Computed values

compound; space group; case; functional; lowest energy to swap two atoms with a machine-learned force field (MLFF-optimized cells, not reoptimized by DFT) [eV]; machine-learned potential energy difference, lowest competing ordering minus the given structure, in cells relaxed by that potential and not by DFT (smallest cells, or any size if clearly below that structure) [meV/atom]
NaLaZr2O6; #26; pair: La Na; a learned potential; 0.77; 25
Lu6Nb3C8; #162; pair: Lu Nb; a learned potential; -0.09; -37
GdTiTaO6; Pna21; pair: Ta Ti; a learned potential; 0.15; 1
Hf2FeCo5B2; #127; pair: Fe Hf; a learned potential; 1.23; 63
GaTeI; #156; pair: I Te; a learned potential; 1.96; 311
K3GaCrN4; #52; pair: Cr Ga; a learned potential; 0.88; 5
Cr2Ti2O7; #14; pair: Cr Ti; a learned potential; -1.09; -32
Ag5AlTe4; #1; pair: Ag Al; a learned potential; 0.40; 54
Zr3Si2As4; #129; pair: As Si; a learned potential; -0.70; -31